Calculated properties

Q: What does rev-vdW-DF2 give for RuO₃(OH)(ads) → RuO₄(ads) + H(ads) on the Ru(101̄5) surface (remark: this method puts whole depositions too far uphill)?
A: The reaction energy (each species adsorbed separately) is -0.13 eV.